DFT results

Ag4InGa2 in P1 by DFT-r2SCAN → resistivity times mean free path along worst axis 21.2 ×10⁻¹⁶ Ω m²
HoWC2 in No. 62 by DFT-r2SCAN → mean Bader charge (Ho) 1.75 e, mean Bader charge (W) 1.61 e, mean Bader charge (C) -1.68 e